First-principles data

ωB97M-V without VV10//ωB97X-D3(BJ) gives gaseous SiH2(vinyl) (name: dihydrido(vinyl)silicon) a permanent electric dipole moment of 0.73 D.
LAK with a full core hole on r2SCAN geometries predicts that an O atom (neighbours Ga at 1.87 Å (which has 4 O), Ga at 1.88 Å (4 O), Ga at 2.04 Å (5 O)) in amorphous In-Ga-Zn oxide (In:Ga:Zn = 1:3:2) (defect-free, quenched sample 2, 1 eV broadening, energy scale calibrated to ZnO's measured peak) (remark: such values missed their lab check; a learned potential made the glass) has an O K-edge XANES onset energy at σ = 0.25 Mb of 532.88 eV, a center of mass of the O K-edge XAS spectrum between 528 and 548 eV of 538.43 eV, a 1st peak energy in O K-XANES (of 2 peaks) of 534.9 eV and an O K-edge XAS peak position (peak 2 of 2) of 543.3 eV.
CCSD(T)//ωB97X-D3(BJ) gives gas-phase dissociative attachment (e + SiH$_{3}$(NH$_{2}$) → NH$_{2}$⁻ + SiH$_{3}$) (remark: not checked against measurements) a thermodynamic threshold energy at 0 K of 3.61 eV.
HSE06 gives a vacancy–H defect pair (V$_{\mathrm{Si}}$–H$_{\mathrm{i}}$) in 4H-SiC (space group P6$_{3}$mc) (4H polytype, charge 0, spin 3/2, on the hexagonal site of Si, about C3v symmetry, nucleus: C with 3 Si at 1.84 to 1.85 Å, with the most spin, mean of 3 alike) (remark: a state with opposed spins is lower; not HSE06's ground state) a ¹³C Fermi contact term a of 32.9 MHz, an anisotropic ¹³C HFC A$_{aniso}$ (A∥ = A$_{iso}$ + 2A_aniso) of 21.4 MHz, a ∫(ρ↑ − ρ↓) dV over the atom's Voronoi cell of 0.737 electrons, a site-projected net spin of s character (PAW sphere) of 0.026 electrons and a N$_{p}$↑ − N$_{p}$↓ in the atom's PAW sphere of 0.365 electrons.
r2SCAN-D4//ωB97X-D3(BJ) gives the gas-phase dissociative ionization e⁻ + AlMe2Cl → AlMe2⁺ + Cl + 2 e⁻ (remark: not checked against measurements) a thermodynamic threshold energy at 0 K of 11.46 eV.
CCSD(T)//ωB97X-D3(BJ) predicts that the reaction RhCl(OH)(g) → RhCl(g) + OH(g) (remark: not checked against measurements) has a bond dissociation energy D_0 of 3.08 eV.
RPBE gives NiSi (space group Pnma) (MnP-type phase, cell edges b < a < c, uniaxial strain ⊥ (100), laterally clamped) (remark: not well converged with the k-mesh, so an early peak may not be real) a σ$_{true}$ at 18% tensile strain of 24.5 GPa, a σ$_{true}$ at 21% tensile strain of 24.9 GPa and a σ$_{true}$ at 24% tensile strain of 24.4 GPa.
r2SCAN+rVV10 gives AlN, layered hexagonal, buckling suppressed by constraint, In dopant on 16.7% of cation sites (+1% biaxial strain relative to the wurtzite phase's (0001) plane, one Al$_{40}$In$_{8}$N$_{48}$ SQS cell) (remark: not checked against measurements) an energy difference from the wurtzite film, E − E$_{film}$(wurtzite) of 436.1 meV per formula unit.